Computed values

crystal, space group, system, measured, method, remark, result
Co2B, I4/mcm, "+1% [110] uniaxial strain, lateral dimensions fixed", unstrained Co2B (I4/mcm): saturation moment per atom = 0.507 μB (printed per 3d atom), HSE06 hybrid DFT, "doubtful: the cells may differ in a second way, such as a distortion that only some of them made, so their differences needn't come from the stated change", magnetic moment 1.0 μB/atom
As4Te5, P2_1/m, pressure: 2 GPa, -, B3LYP, -, calculated smallest direct gap 1.599 eV
TaCu5, C2/m, -, -, PET-OMat-S (machine-learned potential), -, volume 13 Å³/atom
La2Y2PtCu3, Cm, -, -, HSE06 hybrid DFT, doubtful: it includes the strain energy of another functional's geometry, energy relative to the Pmm2 order with 75% unlike pairs -1.656 meV/atom